Task: estimate the r2SCAN+rVV10 result for C6H4Br2O (P21/c).
Answer: electron density-of-states effective mass 3.5 m_e, 300 K effective density of conduction-band states NC 1.7e+20 per cm³, E_CB2 − E_CB1 0.00 eV, effective mass (holes) 4.9 m_e, hole density-of-states effective mass 6.2 m_e and VB effective density of states at room temperature 3.9e+20 per cm³

Q: What does r2SCAN+U give for MgNi3(P2O7)2 (P21/c)?
A: The electron density-of-states effective mass is 25 m_e, the 300 K effective density of conduction-band states NC is 3.2e+21 per cm³, the energy difference from the first conduction band to the next with the same spin is 0.22 eV, the effective mass (holes) is 15 m_e, the hole density-of-states effective mass is 13 m_e and the VB effective density of states at room temperature is 1.2e+21 per cm³.

Q: What does r2SCAN+rVV10 give for Ba2InSbS5 (Cmc21)?
A: The electron density-of-states effective mass is 0.61 m_e, the 300 K effective density of conduction-band states NC is 1.2e+19 per cm³, the E_CB2 − E_CB1 is 0.00 eV, the effective mass (holes) is 0.86 m_e, the hole density-of-states effective mass is 1.5 m_e and the VB effective density of states at room temperature is 4.7e+19 per cm³.

Task: estimate the r2SCAN meta-GGA result for δ-europium pyrosilicate (Pnma).
Answer: electron density-of-states effective mass 15 m_e, 300 K effective density of conduction-band states NC 1.5e+21 per cm³, energy difference from the first conduction band to the next with the same spin 0.00 eV, energy distance to the bottom of the conduction band of opposite spin 3.85 eV, effective mass (holes) 2.8 m_e and hole density-of-states effective mass 2.8 m_e